Calculated properties

## Ba2LaTaO6 (Pmm2, no. 25)
SCAN results
computed smallest direct gap: 3.734 eV

## HfSiO4 (P2, no. 3)
HSE06@PBE results
computed smallest direct gap: 6.418 eV

## GaAl5P6 (Cm, no. 8), +2% biaxial strain in the (100) plane
PBE0@PBE results
computed smallest direct gap: 3.097 eV

## Na2S (P6_3/mmc, no. 194)
GW (G₀W₀@LDA) results
computed smallest direct gap: 3.227 eV

## LiCH3O3 (Pna21), at 4 GPa
HSE06@PBE results
computed smallest direct gap: 7.144 eV

## MgSrO4 (I422, no. 97)
GW (G₀W₀@PBE) results
computed smallest direct gap: 4.945 eV

## 3R-CuInO2, -1% biaxial strain in the (0001) plane
GLLB-SC results
computed smallest direct gap: 2.020 eV

## Sr2ZrHfO6 (P4mm, no. 99)
HSE06@PBE results
computed smallest direct gap: 5.727 eV